DFT results

Compound	Space group	Case	Method	Result
Ti3CrLi2N6	Pm, no. 6	double counting: following, bands: pbesol, kelvin: 600	PBEsol+DMFT at 600 K, paramagnetic	Eg (DMFT, paramagnetic) 0.3 eV; max. long-lived local moment mz (DMFT, PM phase) 1.72 Bohr magnetons; largest DMFT instantaneous on-site magnetic moment (z component) 2.27 Bohr magnetons
FeCoNiCuSr2N4	P1, no. 1	-	DFT-r2SCAN	calculated density 5.61 g/cm^3; energy relative to the most stable decomposition products 132 meV/atom; cohesion energy 4.38 eV per atom; N(EF) 0.05 per eV per atom
Ta2S5	C2/m, no. 12	-	DFT-HSE06	computed min. direct gap 1.38 eV; computed band gap including spin-orbit coupling 0.97 eV
WNiP	P-62m	-	DFT-PBEsol	B0 279 GPa
CuMg4Mo6N12	P312	(0001) surface	DFT-PBEsol	surface formation energy 1.49 J/m2
MoCo3N4	P-43m, no. 215	-	DFT-PBEsol	shear elastic modulus 37 GPa; Young's modulus of elasticity 106 GPa
Bi4Zn3NiSc	P1, no. 1	-	r2SCAN+rVV10	volume per atom 23.4 Å³/atom
ScSr2O3	Immm, no. 71	-	DFT-r2SCAN	volume per atom 16.0 Å³/atom